orthorhombic O8 Sc1 Sr2 Y3 [Pmn21] by r2SCAN+D3(BJ)-ATM (remark: doubtful: it includes the strain energy of another functional's geometry) => mixing energy relative to SrY2O4 and SrSc2O4 in the Pnma structure 8.833 meV per atom